Within GGA-PBE, ZnSnSbBi (space group R3m) is found to have a DOS within ~0.2 eV of EF of 0.498 states/eV per atom and an average Fermi velocity of 8.411 10⁵ m/s.